[HSE] tetragonal Ba2TiRuO6 (P4/mmm, tetragonal), biaxially strained by +1% in the (100) plane (remark: doubtful): net magnetization = 0.01 Bohr magnetons per atom
[r²SCAN] orthorhombic SrPbV2O6 (Amm2, orthorhombic): net magnetization = 0.00 Bohr magnetons per atom
[GGA-PBEsol] trigonal Mn3Co6Ga2Sb (P-3m1, trigonal): net magnetization = 1.18 Bohr magnetons per atom
[r²SCAN] monoclinic Nb2TiVSe8 (C2/m, monoclinic): net magnetization = 0.22 Bohr magnetons per atom
[GGA-PBEsol] trigonal LaFeO3 (P-3m1, trigonal): net magnetization = 1.00 Bohr magnetons per atom; vs observed: LaFeO3 (orthorhombic perovskite, Pnma): saturation moment per atom 0.0088 μB (single crystal, in a saturating field, weak ferromagnetic moment of canted antiferromagnet)
[GGA-PBE] Fe2Co2N (P4/mmm), +1.6% biaxial strain in the (001) plane, other dimensions held: net magnetization = 1.62 Bohr magnetons per atom
[RPBE] cubic BaMnO3: net magnetization = 0.00 Bohr magnetons per atom
[vdW-DF-C09] rhombohedral SrTiO2 (R3m, rhombohedral): net magnetization = 0.24 Bohr magnetons per atom